Calculated properties

At the HSE06 ΔSCF on r2SCAN+rVV10 geometries level, a Si atom (bonded to 2 H and 2 I) of intact adsorbed SiH2I2 on clean (100) surface of silicon with p(2×2) ordering of buckled dimers (coverage = 0.85/nm2) (remark: its lab check passed, but had no case like this; at best metastable, as a reacted form is lower; less sure, as electrons probably drifted into a level that the hole pulls down) shows a binding energy E$_b$ of the silicon 2p3/2 level with respect to the vacuum level of the surface without adsorbates (calibrated to one measured line) of 107.03 eV and a Si 2p3/2 core-level shift with respect to the substrate line of 2.74 eV.